Computed values

interstitial F in amorphous InGaZnO4 of low density (5.53 g/cm³) | r²SCAN (remark: a learned potential made the glass; not checked against measurements; a lower hop is often missed; one hop doesn't show how mobile it is) | standard deviation over sites of the lowest single-hop barrier for F migration, charge -1 0.43 eV
oxygen vacancy (V_O) in amorphous indium gallium zinc oxide with In:Ga:Zn = 3:1:2 | HISS (remark: a learned potential made the glass; not checked against measurements; only 10 of 28 sites gave a value; in r2SCAN it would probably ionise first at most sites; a larger cell would probably lower r2SCAN's barrier at most sites) | site-to-site standard deviation of the minimum single-hop vacancy migration barrier, q = 0 0.38 eV
oxygen vacancy in amorphous indium–silicon oxide (In:Si atomic ratio 14:1) | HSE (remark: a learned potential made the glass; not checked against measurements) | site-to-site standard deviation of the minimum single-hop vacancy migration barrier, q = +2 0.43 eV
interstitial Cl in amorphous In-Ga-Zn oxide (In:Ga:Zn = 4:2:3) | HSE (remark: a learned potential made the glass; not checked against measurements; a lower hop is often missed; one hop doesn't show how mobile it is) | standard deviation over sites of the lowest single-hop barrier for Cl migration, charge -1 0.31 eV
an O vacancy holding one H in amorphous In-Mg oxide (In:Mg = 5:1) | r²SCAN (remark: a learned potential made the glass; not checked against measurements; in r2SCAN it would probably ionise first at some sites) | standard deviation of the minimum single-jump activation energy across sites (H hopping among metals, charge +1) 0.59 eV
substitutional fluorine impurity (F_O) in amorphous In-Ga-Zn-O of composition In:Ga:Zn = 1:1:4 | DD-PBE0 (remark: a learned potential made the glass; not checked against measurements; a lower hop is often missed; one hop doesn't show how mobile it is) | standard deviation over sites of the lowest single-hop barrier for F migration, charge +1 0.66 eV
Cl on O's site in amorphous In-Ga oxide (In:Ga = 2:1) | DD-PBE0 (remark: a learned potential made the glass; not checked against measurements; a lower hop is often missed; one hop doesn't show how mobile it is) | standard deviation over sites of the lowest single-hop barrier for Cl migration, charge +1 0.60 eV
O interstitial in an amorphous In-Zn mixed oxide (In:Zn = 1:1 by moles of metal) | HSE06 (relaxed in HSE06) (remark: a learned potential made the glass; not checked against measurements; it may sooner change its charge at most sites; a lower hop is often missed; the sites that gave a value needn't be typical) | standard deviation over sites of the lowest single-hop barrier (charge -2, the spare oxide ion moves on) 0.25 eV
substitutional chlorine impurity (Cl_O) in amorphous In-Ga-Zn-O of composition In:Ga:Zn = 1:3:6 | DD-PBE0 (remark: a learned potential made the glass; not checked against measurements; a lower hop is often missed; one hop doesn't show how mobile it is; the sites that gave a value needn't be typical) | standard deviation over sites of the lowest single-hop barrier for Cl migration, charge +1 0.92 eV